First-principles data

crystal, system, functional, result
P at the symmetric Σ17 [001] tilt grain boundary with (530) boundary plane in bcc Mo, "ground-state solute position, one solute per 0.87 nm² of boundary", r2SCAN meta-GGA, shortest P-Mo distance from the solute 2.28 angstrom; Bader partial charge of the P impurity atom -1.22 e; Voronoi atomic volume of segregated P 12.4 Å3
P_Si at the (114)[1-10] symmetric tilt grain boundary in C11b MoSi2, "ground-state solute position, one solute per 0.81 nm² of boundary", r2SCAN meta-GGA, shortest P-Mo distance from the solute 2.46 angstrom; shortest P-Si distance from the solute 2.71 angstrom; Bader partial charge of the P impurity atom -0.74 e; Voronoi atomic volume of segregated P 14.4 Å3